Calculated properties

Crystal	Symmetry	Case	Method	Remark	Result
BiLaPd6	P4/mmm	neutral palladium vacancy (next to 4 La and 8 Pd), 32-atom cell	HSE06	-	DOS within ~0.4 eV of E_F 0.316 states/eV per atom
PbPd2Sc2	P4/mbm	-	LAK	-	DOS within ~0.4 eV of E_F 0.461 states/eV per atom
(1 1 0)-oriented Mo4Nb5Ru surface	P4/mmm	4.5 Å film	HSE06	doubtful: it includes the strain energy of another functional's geometry	E_surf 2.85 J/m2
Al3Ga2SnSr5	P-6m2	-	PBEsol	-	DOS within ~0.4 eV of E_F 0.384 states/eV per atom
Al2MgO4 spinel	Fd-3m	zinc substituting for magnesium, 1 in 8	evGW0@r2SCAN	-	calculated largest energy gap near the Fermi level 8.225 eV; calculated highest occupied to lowest unoccupied eigenvalue gap 8.225 eV
MnNiS4	C2/m	2D sheet, 2 layers	r2SCAN+rVV10	-	mean NN distance 2.276 angstrom; thickness between the outermost atoms 8.141 angstrom; average spacing between adjacent layers 5.559 angstrom
SrPb2Te3	C2/m	Sn substituting for Pb, 1 in 10	HSE06	-	calculated largest energy gap near the Fermi level 1.638 eV; calculated highest occupied to lowest unoccupied eigenvalue gap 1.638 eV
SrPt2Zn4	P42/mnm	(100) surface, 11.5 Å film	GAM	doubtful: it includes the strain energy of another functional's geometry	E_surf 1.12 J/m2